[r²SCAN] B4 V3 [P4₂/nmc]: intraband plasma energy at the r2SCAN level = 3.85 eV, ρ(300 K) for 8 nm × 8 nm wire from r2SCAN = 28.0 μΩ-cm, electrical resistivity due to phonon scattering at 77 K, calculated with Ziman's formula and the r2SCAN functional = 0.49 μΩ-cm, Drude relaxation time at 300 K (r2SCAN) = 23.6 fs, temperature coefficient of resistivity (TCR) due to electron-phonon scattering at 300 K = 0.495 % per K, resistivity ratio of the least conductive to the most conductive direction at the r2SCAN level = 1.49
[r²SCAN] Ga1 Ho1 Pd1 [Pnma]: intraband plasma energy at the r2SCAN level = 4.01 eV, ρ(300 K) for 8 nm × 8 nm wire from r2SCAN = 44.4 μΩ-cm, electrical resistivity due to phonon scattering at 77 K, calculated with Ziman's formula and the r2SCAN functional = 8.50 μΩ-cm, Drude relaxation time at 300 K (r2SCAN) = 7.4 fs, r2SCAN phonon-limited TCR at 300 K = 0.345 % per K, resistivity ratio of the least conductive to the most conductive direction at the r2SCAN level = 1.91
[the bands' velocities (r²SCAN, with PBEsol's spin-orbit correction)] As3 In4 Te1 [I4̄2m]: intraband plasma energy at the r2SCAN level = 3.51 eV
[r²SCAN] Ge1 Ir2 Tb2 [C2/c]: intraband plasma energy at the r2SCAN level = 2.81 eV, ρ(300 K) for 8 nm × 8 nm wire from r2SCAN = 108.9 μΩ-cm, electrical resistivity due to phonon scattering at 77 K, calculated with Ziman's formula and the r2SCAN functional = 23.19 μΩ-cm, Drude relaxation time at 300 K (r2SCAN) = 5.6 fs, r2SCAN phonon-limited TCR at 300 K = 0.344 % per K, ratio of the resistivity along the least conductive direction to that along the most conductive = 2.12
[r²SCAN] Hf2TiN2 [C2/m]: intraband plasma energy at the r2SCAN level = 3.38 eV, ρ(300 K) for 8 nm × 8 nm wire from r2SCAN = 46.7 μΩ-cm, electrical resistivity due to phonon scattering at 77 K, calculated with Ziman's formula and the r2SCAN functional = 4.16 μΩ-cm, Drude relaxation time at 300 K (r2SCAN) = 11.7 fs, r2SCAN phonon-limited TCR at 300 K = 0.426 % per K, ratio of the resistivity along the least conductive direction to that along the most conductive = 2.42
[r²SCAN] C1 N5 Ti6 [C2/m]: intraband plasma energy at the r2SCAN level = 5.37 eV, ρ(300 K) for 8 nm × 8 nm wire from r2SCAN = 31.0 μΩ-cm, electrical resistivity due to phonon scattering at 77 K, calculated with Ziman's formula and the r2SCAN functional = 1.16 μΩ-cm, τ_Drude(300 K) = 8.5 fs, r2SCAN phonon-limited TCR at 300 K = 0.464 % per K, resistivity ratio of the least conductive to the most conductive direction at the r2SCAN level = 1.60
[r²SCAN] Bi1 Sc6 Se5 [C2/m]: intraband plasma energy at the r2SCAN level = 3.42 eV, ρ(300 K) for 8 nm × 8 nm wire from r2SCAN = 86.9 μΩ-cm, resistivity due to phonon scattering at 77 K, calculated with Ziman's formula = 13.79 μΩ-cm, Drude relaxation time at 300 K (r2SCAN) = 5.5 fs, r2SCAN phonon-limited TCR at 300 K = 0.353 % per K, resistivity ratio of the least conductive to the most conductive direction at the r2SCAN level = 1.54
[r²SCAN] Os1 Ru3 Si4 [R3̄m]: intraband plasma energy at the r2SCAN level = 6.17 eV, ρ(300 K) for 8 nm × 8 nm wire from r2SCAN = 23.4 μΩ-cm, electrical resistivity due to phonon scattering at 77 K, calculated with Ziman's formula and the r2SCAN functional = 0.62 μΩ-cm, Drude relaxation time at 300 K (r2SCAN) = 29.6 fs, r2SCAN phonon-limited TCR at 300 K = 0.381 % per K, resistivity ratio of the least conductive to the most conductive direction at the r2SCAN level = 1.05